When the reaction Mo(CO)6 → Mo(CO)5* + CO* at a full inhibitor layer of benzaldehyde (bound by benzaldehyde → C7H5O* + ½ H2; 2.0 per nm²) on W (110), bare (1.48 nm² supercell) is calculated with r2SCAN+rVV10 (remark: not checked against measurements), the ΔE_rxn (separated reactants → adsorbed products) is -1.68 eV.
When the reaction SiMe3(NMe2) → C5H14NSi* + H* (by C-H scission; SiMe3(NMe2) = (dimethylamino)trimethylsilane) on bare Ru(10-10) (0.92 nm² cell) is calculated with RPBE//r2SCAN+rVV10 (remark: not checked against measurements; its electronic state is in doubt; r2SCAN+rVV10's magnetism here may be an artefact), the energy of the adsorbed products relative to the separated reactants, with surface annealing is -0.20 eV.
When the reaction P-O + HF → P-F + H-O of one molecule with one P-O bond in borophosphosilicate glass (Si28B6P4O75, B:P:Si = 3:2:14) (attack on P with 4 O ligands, at one bond of length 1.56 Å selected for a low TS, leaving O attached to 1 P and 1 Si at 147° relative to the bond) is calculated with PBE0-D3(BJ) on r2SCAN+rVV10 geometries (remark: the same calculation in r2SCAN+rVV10 missed its lab check on reaction energies; the glass is a bond-switching model), the ΔE_rxn (vs. free molecule + empty glass, negative = favourable) is -0.43 eV.
We ran RPBE//rev-vdW-DF2 on the dissociation of adsorbed Hf(N(CH3)2)(NH3) into adsorbed Hf(NH3) and adsorbed N(CH3)2 on Hf/N-terminated HfN(100) (remark: this method puts whole depositions too far uphill; the program warned about an electronic state) and found that its surface reaction energy ΔE, each adsorbate in its own cell is 0.62 eV.
We ran rev-vdW-DF2//r2SCAN+rVV10 on the reaction [C2H5O]* + HfCl4 → Cl* + [C2H5O]HfCl3 at a full inhibitor layer of ethanol (bound by EtOH → C2H5O* + ½ H2; 5.9 per nm²) on bare Mo(110) (1.54 nm² cell) (remark: not checked against measurements; the separated products may be too high) and found that its ΔEr for non-interacting reactants going to non-interacting products is -0.68 eV.
We ran optB88-vdW//r2SCAN+rVV10 on the reaction butanal → C4H7O* + H* (as an enolate) on amorphous HfO2 with 6.7 OH per nm² (1.19 nm² cell) (remark: not checked against measurements; one patch of a glass that a learned potential made) and found that its energy of the adsorbed products relative to the separated reactants, with surface annealing is -0.91 eV.
We ran optB88-vdW//r2SCAN+rVV10 on the reaction O-H* + MoO2Cl2 → O-MoO2Cl* + HCl at a full inhibitor layer of butyltrihydroxysilane (bound by Si(nBu)(OH)3 + H* → SiC4H11O2* + H2O; 2.8 per nm²) on amorphous SiO2 with 4.1 OH per nm² (1.45 nm² cell) (remark: not checked against measurements; one patch of a glass that a learned potential made; the separated products may be too high; the slab has a lower form) and found that its ΔEr for non-interacting reactants going to non-interacting products is 0.23 eV.
When the reaction Si-N + H2 → Si-H + H-N of one molecule with one Si-N bond in amorphous phase of Si2N2O (one representative 1.73 Å bond, attacked Si coordinated by 1 O and 3 N, leaving N by 3 Si at 86° and 119° to that bond) is calculated with PBE0-D3(BJ) on r2SCAN+rVV10 geometries (remark: the same calculation in r2SCAN+rVV10 missed its lab check on reaction energies; a learned potential made the glass; the attacked bond doesn't fully break), the ΔE_rxn (vs. free molecule + empty glass, negative = favourable) is 1.55 eV.
When the reaction C2H6* → 2 CH3* on Al/Rh-terminated RhAl(110) is calculated with rev-vdW-DF2 (remark: not checked against measurements), the surface reaction energy ΔE, each adsorbate in its own cell is 0.60 eV.
We ran optB88-vdW//rev-vdW-DF2 on the reaction Rh(EtCp)(cod)* + O* → Rh(EtCp)* + cyclo[CH(O)CH2CH2CHCHCH2CH2CH]* on Rh(111) (cod: 1,5-cyclooctadiene) (remark: this method puts whole depositions too far uphill) and found that its surface reaction energy ΔE, each adsorbate in its own cell is -0.78 eV.
We ran optB88-vdW//rev-vdW-DF2 on the reaction SiHOH* → OH* + SiH* on Mo/Si-terminated tetragonal MoSi2(110) (remark: not checked against measurements) and found that its surface reaction energy ΔE, each adsorbate in its own cell is 0.14 eV.
When the reaction Si-H + H2 → Si-H + H2 of one molecule with one Si-H bond in hydrogenated silicon nitride glass (SiN:H, H atomic fraction 20%) represented by Si44N62H26 (mean value for 3 representative bonds) is calculated with PBE0-D3(BJ) on r2SCAN+rVV10 geometries (remark: the same calculation in r2SCAN+rVV10 missed its lab check on reaction energies; the glass is a bond-switching model; an exchange, so it measures only a rearrangement of the glass), the ΔE_rxn (vs. free molecule + empty glass, by-product removed to the gas phase, negative = favourable) is 0.00 eV.
When the reaction O-H* + MoCp2H2 → O-MoH(C5H5)2* + H2 (MoCp2H2 = bis(cyclopentadienyl)dihydridomolybdenum) on (0001) surface of β-Si3N4 with 6.0 OH and 6.0 NH groups per square nanometre (1.50 nm² supercell) is calculated with r2SCAN+rVV10 (remark: not checked against measurements; the slab has a lower form), the ΔE_rxn (separated reactants → adsorbed products) is -0.55 eV, the ΔEr for non-interacting reactants going to non-interacting products is -0.48 eV and the byproduct desorption energy, E_des is 0.07 eV.
When the reaction NH3* + F* → NH2* + HF* on Ir(211) is calculated with optB88-vdW//rev-vdW-DF2 (remark: not checked against measurements), the surface reaction energy ΔE, each adsorbate in its own cell is 0.28 eV.
When the reaction [C2F3O2]* + Mo(CO)6 → [C2F3O2]Mo(CO)5* + CO at a full inhibitor layer of CF3COOH (bound by CF3COOH + OH* → C2O2F3* + H2O; 3.6 per nm²) on amorphous Al2O3 with 7.2 OH per nm² (1.11 nm² cell) is calculated with optB88-vdW//r2SCAN+rVV10 (remark: not checked against measurements; one patch of a glass that a learned potential made; the separated products may be too high; the slab has a lower form), the ΔEr for non-interacting reactants going to non-interacting products is 0.51 eV.
We ran HSE06-D3(BJ)//r2SCAN+rVV10 on the etch step (*Si)2SiF2 + F2(g) → (*Si)SiF3 + *SiF (F2 breaking the Si-Si back bond; once the site has reacted with 1 HF) on Si(111), with one H on each top Si atom (1.15 nm² cell) (remark: not checked against measurements; a ligand bridges two atoms, which the equation doesn't show; other bonds change too) and found that its product energy with respect to the separated reactants is -5.65 eV.
We ran r2SCAN+rVV10 on the etch step XeF2(g) → F (on 3 Ta) + XeF (on 3 Ta) (XeF2 breaking its Xe-F bond) on uncovered Ta(110) surface (1.23 nm² surface cell) (remark: not checked against measurements) and found that its product energy with respect to the separated reactants is -4.73 eV.
When the bond-scission step SiCl2N(C(CH3)(NCH(CH3)2))(CH(CH3)2)(ad) → Cl(ad) + SiClN(C(CH3)(NCH(CH3)2))(CH(CH3)2)(ad) on the Si-terminated (111) facet of NiSi2 is calculated with rev-vdW-DF2 (remark: not checked against measurements), the surface reaction energy ΔE, each adsorbate in its own cell is -0.37 eV.
We ran RPBE//rev-vdW-DF2 on the reaction Si2H6* + I* → SiH3SiH2* + HI* on Si-terminated TaSi2(10-12) precovered with 6.5 I per nm² (1.53 nm² cell) (remark: not checked against measurements; the surface itself rearranges; an adsorbed state may be short-lived; the search may have missed a lower arrangement of the layer) and found that its surface reaction energy ΔE, each adsorbate in its own cell is 0.90 eV.
When cyclo[C(CH2CH3)(SiCl2)CHCHCHCH]* decomposition to adsorbed ethylcyclopentadienyl and SiCl2* over Si-terminated CoSi2(111) is calculated with optB88-vdW//rev-vdW-DF2 (remark: not checked against measurements), the surface reaction energy ΔE, each adsorbate in its own cell is -0.26 eV.
We ran ωB97M-V//r2SCAN+rVV10 on the reaction O-ZrCl3* + H2O → O-ZrCl2(OH)* + HCl (co-reactant's ligand exchange; following O-H* + ZrCl4 → O-ZrCl3* + HCl; the grafted Zr is bonded to one O and one OH of the surface) on amorphous InGaZnO4 with 6.9 OH/nm² (1.16 nm² surface cell) (remark: not checked against measurements; one patch of a glass that a learned potential made; other bonds change too; the reference surface relaxed to a lower form) and found that its energy change on going from the separated reactants to the separated products is 0.41 eV, its energy of reaction from isolated reactants to adsorbed products, before any product desorbs is 0.09 eV and its E_des (product) is 0.31 eV.
We ran RPBE//rev-vdW-DF2 on the dissociation of adsorbed Ti(NH2)Cl into adsorbed Ti(NH2) and Cl on the N/Ti-terminated TiN(100) surface (remark: this method puts whole depositions too far uphill) and found that its surface reaction energy ΔE, each adsorbate in its own cell is 1.49 eV.
When the reaction PtF5(a) → PtF4(a) + F(a) on PtSi(011), Si termination, b < a < c axis convention is calculated with r2SCAN+rVV10//rev-vdW-DF2 (remark: this method puts whole depositions too far uphill), the surface reaction energy ΔE, each adsorbate in its own cell is -3.24 eV.
We ran RPBE//rev-vdW-DF2 on CH3N(CH2)CHCHN(CH2)CH3* dissociation to CH3N(CH2)CHCHN(CH2)CH2* + H* on Ni-terminated δ-Ni2Si(100) (cell axes ordered b < a < c) (remark: not checked against measurements) and found that its surface reaction energy ΔE, each adsorbate in its own cell is 0.72 eV.